## CePO4 (P6222)
r2SCAN+U results
vibrational free energy (50 K): 84 meV/atom
vibrational free energy (100 K): 83 meV/atom
vibrational free energy (200 K): 73 meV/atom
vibrational free energy (298 K): 57 meV/atom
vibrational free energy (600 K): -26 meV/atom
vibrational free energy (1000 K): -187 meV/atom

## Ba2(O2)F2 (C2/m)
r²SCAN results
vibrational free energy (50 K): 39 meV/atom
vibrational free energy (100 K): 35 meV/atom
vibrational free energy (200 K): 17 meV/atom
vibrational free energy (298 K): -11 meV/atom
vibrational free energy (600 K): -138 meV/atom
vibrational free energy (1000 K): -365 meV/atom

## AgAuAl2O4 (P-6m2)
r²SCAN results
vibrational free energy (50 K): 72 meV/atom
vibrational free energy (100 K): 70 meV/atom
vibrational free energy (200 K): 62 meV/atom
vibrational free energy (298 K): 46 meV/atom
vibrational free energy (600 K): -35 meV/atom
vibrational free energy (1000 K): -198 meV/atom

## CuGa2AsSe2 (I-4m2)
r²SCAN results
vibrational free energy (50 K): 30 meV/atom
vibrational free energy (100 K): 25 meV/atom
vibrational free energy (200 K): 5 meV/atom
vibrational free energy (298 K): -26 meV/atom
vibrational free energy (600 K): -164 meV/atom
vibrational free energy (1000 K): -407 meV/atom

## CsMnGa2(PO4)3·2H2O (C2/c)
r2SCAN+U results
vibrational free energy (50 K): 122 meV/atom
vibrational free energy (100 K): 120 meV/atom
vibrational free energy (200 K): 112 meV/atom
vibrational free energy (298 K): 98 meV/atom
vibrational free energy (600 K): 24 meV/atom
vibrational free energy (1000 K): -121 meV/atom

## defect pyrochlore CsFe2F6 (Pnma)
r2SCAN+U results
vibrational free energy (50 K): 44 meV/atom
vibrational free energy (100 K): 41 meV/atom
vibrational free energy (200 K): 25 meV/atom
vibrational free energy (298 K): -1 meV/atom
vibrational free energy (600 K): -119 meV/atom
vibrational free energy (1000 K): -334 meV/atom

## double perovskite Mn2FeSbO6
r2SCAN+U results
vibrational free energy (50 K): 63 meV/atom
vibrational free energy (100 K): 62 meV/atom
vibrational free energy (200 K): 52 meV/atom
vibrational free energy (298 K): 36 meV/atom
vibrational free energy (600 K): -53 meV/atom
vibrational free energy (1000 K): -225 meV/atom

## CuGaSeS (I212121)
r²SCAN results
vibrational free energy (50 K): 34 meV/atom
vibrational free energy (100 K): 30 meV/atom
vibrational free energy (200 K): 11 meV/atom
vibrational free energy (298 K): -18 meV/atom
vibrational free energy (600 K): -149 meV/atom
vibrational free energy (1000 K): -382 meV/atom

## CuTa2F12 (P-1)
r2SCAN+rVV10 results
vibrational free energy (50 K): 55 meV/atom
vibrational free energy (100 K): 52 meV/atom
vibrational free energy (200 K): 37 meV/atom
vibrational free energy (298 K): 15 meV/atom
vibrational free energy (600 K): -93 meV/atom
vibrational free energy (1000 K): -293 meV/atom

## Rb2CaP2O6 (R-3m)
r²SCAN results
vibrational free energy (50 K): 73 meV/atom
vibrational free energy (100 K): 70 meV/atom
vibrational free energy (200 K): 57 meV/atom
vibrational free energy (298 K): 37 meV/atom
vibrational free energy (600 K): -60 meV/atom
vibrational free energy (1000 K): -243 meV/atom

## CdCl2-type cadmium dibromide
r2SCAN+rVV10 results
vibrational free energy (50 K): 18 meV/atom
vibrational free energy (100 K): 10 meV/atom
vibrational free energy (200 K): -20 meV/atom
vibrational free energy (298 K): -61 meV/atom
vibrational free energy (600 K): -233 meV/atom
vibrational free energy (1000 K): -521 meV/atom

## Ba3SeO6 (R-3)
r²SCAN results
vibrational free energy (50 K): 54 meV/atom
vibrational free energy (100 K): 51 meV/atom
vibrational free energy (200 K): 36 meV/atom
vibrational free energy (298 K): 12 meV/atom
vibrational free energy (600 K): -97 meV/atom
vibrational free energy (1000 K): -300 meV/atom